DFT results

an O vacancy near the interface of amorphous La2O3 on amorphous SiO2, 0.1 Å into the amorphous SiO2 from interface 2, at a site bonded to 2 La + 1 Si, Fermi level at the VBM of amorphous La2O3, against O2 molecules / HISS (remark: one site in one model; a nearby site is lower; a lower state of another sort isn't counted; includes a wider rearrangement of the stack; not converged with the cell's size; not checked against measurements) / E_f (q = +2) -1.83 eV
CCCHCC adsorbed on Al/Ru-terminated RuAl(110) / RPBE//rev-vdW-DF2 (remark: the same calculation in rev-vdW-DF2 missed its lab check) / E_form using CH₄ gas and H₂ gas as references 8.37 eV